First-principles data

reaction SiI* + H* → HI* + Si* on Mo/Si-terminated tetragonal MoSi2(110) | r²SCAN+rVV10//rev-vdW-DF2 (remark: not checked against measurements) | reaction energy (each species adsorbed separately): 0.80 eV
amorphous InZnO_x (In/Zn = 2/1), O atom (bonded to 3 In and 1 Zn; 2.77 Å from the defect) at interstitial H (charge -1; as H on metal; nearest metals Zn at 1.9 Å, In at 2.0 Å, Zn at 2.1 Å, Zn at 2.8 Å and In at 3.3 Å) | r2SCAN (remark: not checked against measurements; a learned potential made the glass; usually not the lowest form at this charge; without the cell's charged background, about 0.2 eV higher per unit of positive charge; with the core hole its sign may differ) | initial-state O 1s binding-energy shift (relative to its element's mean in the defect-free film): -0.24 eV | initial-state O 1s binding-energy shift (relative to the same atom without the defect): -0.21 eV
Si at the Σ19 (116)[1-10] symmetric tilt grain boundary in bcc W, substituting for W 1.9 Å from the boundary plane, one solute atom per 0.62 nm² | r2SCAN (remark: this method missed its lab check) | segregation energy from a substitutional site in bulk W (negative if bound): -0.84 eV
Te on Se's site in free-standing monolayer MoSSe (Janus 2H) | r²SCAN+rVV10 | most stable charge with Fermi level in mid gap: 0.00 e
dissociation of Al(C₂H₅)₃* into Al(C₂H₅)₂* and C₂H₅* on the Al-terminated Al₃Ti(110) slab precovered by CH₃CH(CH₃)O at 2.9 per nm², periodic surface cell of 1.4 square nanometres | harmonic transition-state theory on r²SCAN+rVV10//rev-vdW-DF2 (remark: the same calculation in rev-vdW-DF2 missed its lab check on clean surfaces' barriers; an adsorbed state may be short-lived; the layer rearranges into a lower form than its reference; may be too fast, as any rise to the separated fragments isn't counted) | log10 of the forward rate constant in s⁻¹ (200 °C): 9.1 | log10 of the forward rate constant in s⁻¹ (300 °C): 9.3 | log10 of the forward rate constant in s⁻¹ (400 °C): 9.5
aluminum antimonide, Sb vacancy, q = +1, without phonon-carrier scattering | r²SCAN + T-matrix and Boltzmann transport (remark: this method missed its lab check on dopants that give free carriers; the defect's scattering is probably a little low; a lower structure may have been missed; this charge state may not be the stable one) | threshold defect concentration (lowering the lattice thermal conductivity at 300 K by 10%): 1.1e+18 cm⁻³ | threshold defect concentration (lowering the lattice thermal conductivity at 300 K by 50%): 1.6e+19 cm⁻³
vacant O site with 2 N occupying 2 adjacent O sites, near the amorphous HfO₂/amorphous In₂O₃ interface, 1.3 Å deep in a-In₂O₃, measured from interface 1 | HSE06 (remark: one site in one model; the defect moves or rebonds away from this site) | net spin moment (charge state +5): 1 μB | largest Hirshfeld spin of one atom, on N (charge state +5): 0.52 μB
rutile SnO₂(110), hydroxylated with 4.7 terminal OH/nm² and 4.7 bridging OH/nm², reaction O-H* + InCp → O-In* + CpH (first ligand exchange), 1.29 nm² simulation cell | transition-state theory on HSE06-D3(BJ)//r²SCAN+rVV10 (remark: r2SCAN+rVV10 missed its lab check on barriers; a higher saddle may lie on the way; its electronic state is in doubt; sensitive to the slab's thickness; the path was followed in a higher electronic state) | log10 of the rate constant of crossing the barrier in s⁻¹ (from the adsorbed state, 100 °C): 7.2 | log10 of the rate constant of crossing the barrier in s⁻¹ (from the adsorbed state, 200 °C): 8.7 | log10 of the rate constant of crossing the barrier in s⁻¹ (from the adsorbed state, 300 °C): 9.7 | log10 of the rate constant of crossing the barrier in s⁻¹ (from the adsorbed state, 400 °C): 10.4
the gas-phase dissociative electron attachment e⁻ + MnEt(CO)4 → Mn(CO)4⁻ + C2H5 | PBE0-D3(BJ)//ωB97X-D3(BJ) (remark: not checked against measurements) | thermochemical threshold energy at 0 K: 0.24 eV
clean monoclinic ZrO₂(001) surface, C atom (in C5H7O2; bonded to O and 2 C; one of 2 alike) of reacted acetylacetone (enol) (split into C5H7O2 (on Zr) and H (on O)), at a coverage of 0.93/nm² | PBEsol ΔSCF on r²SCAN+rVV10 geometries (remark: its lab check passed, but had no case like this; the surface is metastable, as it has a lower form; other products may be lower; less sure, as electrons probably drifted into a level that the hole pulls down) | core-level C 1s binding energy (from the vacuum level of the adsorbate-free surface, calibrated to one measured line): 292.85 eV
adsorbate-free Al (111) facet, surface Al atom (bonded to 9 Al, and to Pt of the adsorbate; 0.2 Å above the adsorbate-free surface's top heavy atom) beside reacted Pt(MeCp)Me3 (split into C3H9Pt (on Al) and C6H7 (on Al)), at a coverage of 0.91/nm² | r²SCAN on r²SCAN+rVV10 geometries (remark: other products may be lower) | Bader charge of Al (ground state): 0.77 e | Bader charge of Al (with the core hole, counting its charge): -0.53 e
amorphous Ta₃N₅ with one added Rh atom, charge +2 e, most stable site in each amorphous cell, cell-averaged | r2SCAN (remark: this method missed its lab check; a learned potential made the glass) | distance from Rh to its nearest atom: 2.04 Å
SiH₃CH₃ on CH₃CH(CH₃)O-covered C54 TiSi₂(111) (Si-terminated, initially 4.4 CH₃CH(CH₃)O/nm²), periodic surface cell of 1.36 square nanometres | RPBE//rev-vdW-DF2 (remark: the same calculation in rev-vdW-DF2 missed its lab check on clean surfaces; the surface itself rearranges; the layer rearranges into a lower form than its reference; an adsorbed state may be short-lived; the search may have missed a lower arrangement of the layer) | adsorption energy (negative if bound): 0.11 eV
amorphous Si2N2O with 1.7 NH2, 3.4 OH and 3.4 NH per nm², reaction NH2* + MeOH → OMe* + NH3 (surface group's replacement), 1.18 nm² cell | RPBE//r²SCAN+rVV10 (remark: not checked against measurements; one patch of a glass that a learned potential made) | reaction energy (from the separated reactants to the separated products, at the best site found): -0.44 eV
(111) surface of germanium with every outermost atom terminated by a single hydrogen atom, etch step (*Ge)3GeH + NF2(g) → (*Ge)3Ge• + NHF2(g) (NF2• taking H), lateral cell size: 1.25 nm² | r²SCAN+rVV10 | N-H distance at the transition state (a bond that the reaction forms): 1.48 Å | Ge-H distance at the transition state (a bond that the reaction breaks): 1.67 Å | lower bound on the transition state's imaginary frequency: 935 cm-1
Ta₅N₆ [P6₃/mcm, #193], interstitial vanadium diffusion | RPBE on r²SCAN geometries (remark: not checked against measurements; a lower path may be missing; may be a little too low, as the path may rely on the cell's periodic images) | migration barrier (within the (001) plane): 3.54 eV | upper bound on the migration barrier (in all three dimensions): 6.22 eV | solution energy at the highest saddle (against bulk V): 4.90 eV